DFT results

1. gas-phase dissociation NMe2⁺ (rearranged) → MeN=CH2⁺ + H, parent molecule: dimethylaminyl radical: ωB97M-V//ωB97X-D3(BJ) (remark: not checked against measurements) dissociation energy (T = 0 K) 4.68 eV
2. gas-phase dissociation Ru(vtms)(CO)4⁺ → Ru(vtms)(CO)3 + CO⁺, vtms: vinyltrimethylsilane: ωB97M-V//ωB97X-D3(BJ) (remark: not checked against measurements) dissociation energy (T = 0 K) 8.27 eV
3. gas-phase dissociation TeCl(OtBu)⁻ → TeCl + OtBu⁻: ωB97M-V//ωB97X-D3(BJ) (remark: not checked against measurements) dissociation energy (T = 0 K) 2.43 eV
4. gas-phase dissociation Te(NHMe)(NEtMe)⁻ → Te(NHMe) + NEtMe⁻: ωB97M-V//ωB97X-D3(BJ) (remark: not checked against measurements) dissociation energy (T = 0 K) 1.49 eV